According to ωB97X-D3(BJ), gaseous AlH(nPr)⁻ (singlet, anion of: hydrido(propyl)aluminium) has an energy of zero-point vibrations of 2.637 eV.
At the ωB97X-D3(BJ) level, gaseous SbS2⁺ (singlet, rearranged, cation of: antimony disulfide) shows an energy of zero-point vibrations of 0.080 eV.
At the ωB97X-D3(BJ) level, gaseous PCl2(OEt)⁺ (doublet, cation of: dichloro(ethoxy)phosphine) shows an energy of zero-point vibrations of 2.063 eV.
At the ωB97X-D3(BJ) level, gaseous MoCpCl(CO)3⁻ (doublet, anion of: tricarbonylchloro(cyclopentadienyl)molybdenum) shows an energy of zero-point vibrations of 3.004 eV.
According to ωB97X-D3(BJ), gaseous Rh(CO)(PH3)⁺ (singlet, cation of: carbonyl(phosphine)rhodium) (remark: a ground state's spin is unsure) has an energy of zero-point vibrations of 1.004 eV, a lowest normal-mode frequency (harmonic) of 60 cm-1 and a highest harmonic vibrational frequency of 2550 cm-1.
According to ωB97X-D3(BJ), gaseous WOCl4⁺ (doublet, cation of: tetrachlorooxotungsten) has an energy of zero-point vibrations of 0.250 eV, a lowest normal-mode frequency (harmonic) of 56 cm-1 and a highest harmonic vibrational frequency of 1146 cm-1.
At the ωB97X-D3(BJ) level, gaseous MoO2(NH2)2 (name: diamidodioxomolybdenum) shows an energy of zero-point vibrations of 1.565 eV.
At the ωB97X-D3(BJ) level, gaseous ZnCl2⁺ (doublet, cation of: zinc dichloride) shows an energy of zero-point vibrations of 0.054 eV.
According to ωB97X-D3(BJ), gaseous RuMe3⁺ (triplet, cation of: trimethylruthenium) has an energy of zero-point vibrations of 2.898 eV.
According to ωB97X-D3(BJ), gaseous SiHFCl⁺ (singlet, cation of: chlorofluorosilyl radical) has an energy of zero-point vibrations of 0.357 eV.
At the ωB97X-D3(BJ) level, gaseous Ru(dmpd)⁺ (singlet, cation of: (2,4-dimethylpentadienyl)ruthenium) shows an energy of zero-point vibrations of 4.434 eV.
According to ωB97X-D3(BJ), gaseous SiEtCl⁻ (doublet, anion of: chloro(ethyl)silicon) has an energy of zero-point vibrations of 1.792 eV.
According to ωB97X-D3(BJ), gaseous ScCl3(NHMe2)⁺ (doublet, in loosely held pieces, cation of: trichloro(dimethylamine)scandium) has an energy of zero-point vibrations of 2.599 eV.
According to ωB97X-D3(BJ), gaseous GeH2(NMe2)⁺ (singlet, cation of: (dimethylamido)dihydridogermanium) has an energy of zero-point vibrations of 2.707 eV.
At the ωB97X-D3(BJ) level, gaseous Ge(OH)(OtBu)⁺ (doublet, cation of: (tert-butoxo)(hydroxo)germanium) shows an energy of zero-point vibrations of 3.792 eV.
According to ωB97X-D3(BJ), gaseous ZnH(OiPr)⁻ (doublet, anion of: hydrido(isopropoxo)zinc) (remark: the ion is at best metastable) has an energy of zero-point vibrations of 2.764 eV.
According to ωB97X-D3(BJ), gaseous ReO2Br⁺ (doublet, cation of: bromodioxorhenium) has an energy of zero-point vibrations of 0.201 eV.
At the ωB97X-D3(BJ) level, gaseous HF (name: hydrogen fluoride) shows an energy of zero-point vibrations of 0.256 eV and a vibrational constant ωe of 4134 cm-1.
At the ωB97X-D3(BJ) level, gaseous HfCl4(CO) (name: carbonyltetrachlorohafnium) shows an energy of zero-point vibrations of 0.328 eV, a lowest normal-mode frequency (harmonic) of 52 cm-1 and a highest harmonic vibrational frequency of 2300 cm-1.
At the ωB97X-D3(BJ) level, gaseous SiH3(hfac)⁻ (doublet, anion of: (hexafluoroacetylacetonato)silane) shows an energy of zero-point vibrations of 2.485 eV.
According to ωB97X-D3(BJ), gaseous (CF3CO)2O (name: trifluoroacetic anhydride) has an energy of zero-point vibrations of 1.459 eV.
At the ωB97X-D3(BJ) level, gaseous AlBr3(OMe2) (name: tribromo(dimethyl ether)aluminium) shows an energy of zero-point vibrations of 2.369 eV.
At the ωB97X-D3(BJ) level, gaseous Hf(NMe2)2(NEtMe) (name: bis(dimethylamido)(ethylmethylamido)hafnium) shows an energy of zero-point vibrations of 7.459 eV.
According to ωB97X-D3(BJ), gaseous InMe2(nPr) (name: dimethyl(propyl)indium) has an energy of zero-point vibrations of 4.467 eV.
According to ωB97X-D3(BJ), gaseous GaCl2(NSi2H6) (name: dichloro(disilylamido)gallium) has an energy of zero-point vibrations of 1.648 eV.
According to ωB97X-D3(BJ), gaseous GaH2(NH2) (name: amidodihydridogallium) has an energy of zero-point vibrations of 1.064 eV, a lowest normal-mode frequency (harmonic) of 330 cm-1 and a highest harmonic vibrational frequency of 3726 cm-1.
At the ωB97X-D3(BJ) level, gaseous MgBr2⁻ (doublet, anion of: magnesium dibromide) shows an energy of zero-point vibrations of 0.042 eV.
According to ωB97X-D3(BJ), gaseous W(NH2)3⁺ (triplet, cation of: triamidotungsten) (remark: a ground state's spin is unsure) has an energy of zero-point vibrations of 2.093 eV.
According to ωB97X-D3(BJ), gaseous Mo(NtBu)H2 (name: (tert-butylimido)dihydridomolybdenum) has an energy of zero-point vibrations of 3.752 eV.
According to ωB97X-D3(BJ), gaseous Mo(CO)4(OH2)⁻ (doublet, anion of: aquatetracarbonylmolybdenum) has an energy of zero-point vibrations of 1.537 eV.
At the ωB97X-D3(BJ) level, gaseous Zn(O2CH)2⁺ (doublet, rearranged, cation of: bis(formato)zinc) shows an energy of zero-point vibrations of 1.247 eV.
At the ωB97X-D3(BJ) level, gaseous GaOBr⁻ (doublet, anion of: bromooxogallium) shows an energy of zero-point vibrations of 0.069 eV.